substitutionally Mo-doped Zn₂SnO₄ (P₄₁₂₂) (6.25% of Zn sites, 1.5×10²¹ cm⁻³), periodic array of neutral dopants, site beside 6 O, at the undoped r2SCAN lattice, site symmetry 2 by r²SCAN (remark: not checked against measurements) => mean nearest-neighbor distance of Mo 2.118 Å, shortest nearest-neighbor distance of Mo 2.093 Å, longest nearest-neighbor distance of Mo 2.143 Å, displacement of Mo from the lattice site 0.07 Å, magnetic moment per dopant 3 μB, mean nearest-neighbor distance of the replaced atom in the undoped host 2.123 Å